Simulation summary

We ran HSE06 on O hopping between interstitial positions in diamond cubic Si (path: the lowest for long-range travel, charge 0) (remark: the same calculation in r2SCAN missed its lab check) and found that its migration volume (positive if pressure raises the barrier) is -7.5 Å3, its lowest slope of migration energy vs. tensile biaxial strain in the (001) plane among hop orientations is 25 meV/%, its biaxial strain sensitivity of the activation energy for migration, (001) plane, tension positive, signed maximum over orientations is 123 meV/%, its lowest (signed) strain coefficient of the migration energy among orientations, under uniaxial tension along [110] is 12 meV/% and its maximum strain derivative of the migration barrier over orientations, uniaxial stress along [110] (tensile strain positive) is 87 meV/%.
When diffusion of Si-site Ge via Si vacancies in C54-TiSi2 (path: the lowest for long-range travel along one line) is calculated with r²SCAN (remark: a rival form or path lies close; not checked against measurements), the migration volume (positive if pressure raises the barrier) is 1.5 Å3, the dE_m/dε for in-plane biaxial strain, (001) plane (ε > 0 in tension) is -7 meV/% and the slope of the hopping barrier versus tensile strain for uniaxial loading along [100] is -27 meV/%.